{"formula": "TiWS3Se", "sg": "R3m", "xc": "HSE06+D3(BJ)", "formation energy from the elements [eV per atom]": -1.12}
{"formula": "Hf2Ti2NbN5", "sg": "R-3m", "xc": "PET-OMat-S (machine-learned potential)", "formation energy from the elements [eV per atom]": -1.63}
{"formula": "Sn4Mg4Te3Se5", "sg": "Cmm2", "xc": "PET-OMat-S (machine-learned potential)", "remark": "doubtful: it includes the strain energy of another functional's geometry", "formation energy from the elements [eV per atom]": -0.66}
{"formula": "YNiCu", "sg": "Pmma", "xc": "SCAN+rVV10", "remark": "doubtful: it includes the strain energy of another functional's geometry", "formation energy from the elements [eV per atom]": -0.33}
{"formula": "RbCd4Bi3", "sg": "P4/mmm", "xc": "hybrid DFT (HSE06)", "remark": "doubtful: it includes the strain energy of another functional's geometry", "formation energy from the elements [eV per atom]": -0.17}
{"formula": "LiRuPb2O6", "sg": "R3", "xc": "hybrid DFT (HSE06)", "remark": "doubtful: it includes the strain energy of another functional's geometry", "formation energy from the elements [eV per atom]": -1.08}
{"formula": "MoWRu6Ge8", "sg": "R3", "xc": "mBEEF", "remark": "doubtful: it includes the strain energy of another functional's geometry", "formation energy from the elements [eV per atom]": -0.24}
{"formula": "HfZr4In", "sg": "P4/mmm", "xc": "rMS-RPBEl", "formation energy from the elements [eV per atom]": -0.11}